[r2SCAN+rVV10] Sn5Se6 (space group C2/m): bulk modulus = 46 GPa
[r2SCAN] Sr8AgGa2 (space group C2/m): bulk modulus = 18 GPa
[r2SCAN] Sr2Pd6ZnB (space group R-3m): bulk modulus = 98 GPa
[r2SCAN] Nb3Mo4 (space group R-3): bulk modulus = 231 GPa
[r2SCAN] Ag2CdSiS4 (space group I-42m): bulk modulus = 64 GPa
[r2SCAN+rVV10] CoPt2Te6 (space group P-31m): bulk modulus = 58 GPa
[r2SCAN] CaCuAuGe2 (space group I-4m2): bulk modulus = 86 GPa
[r2SCAN] (NH4)2NaAlF6 (space group Fm-3m): bulk modulus = 46 GPa